Crystal; Case; Theory; Relative energy of the S = 0 state with respect to the S = 1 state [kJ/mol]
gaseous V(acac)3; from the crystal with space group P21/c; r2SCAN on an unrelaxed geometry taken from a crystal; 106